DFT results

r²SCAN gives cleavage through a sheet of Pt on Ta sites in the (10-10) plane of TaN [P-6m2] (WC-type structure, 2.95 Pt per nm² or 1 per 4 primitive cells of the plane, neutral cell, cut between atomic planes 1.70 Å apart, with N outermost on one side and Ta on the other) (remark: r2SCAN probably overstates the clean faces' magnetism) a largest atomic magnetic moment (at a rigid opening of 1.4 Å) of 0.55 μB, a largest atomic magnetic moment (at a rigid opening of 2.2 Å) of 0.66 μB and a largest atomic magnetic moment (rigidly separated, far apart) of 0.66 μB. RPBE on rescaled r2SCAN geometries gives an unsupported (100) film with a thickness of 1.24 nm, made of Nb3Al [Pm-3n] (9-layer slab, Al/Nb-terminated on both sides) (remark: functionals differ widely on its moments) a largest atomic magnetic moment of 0.00 μB.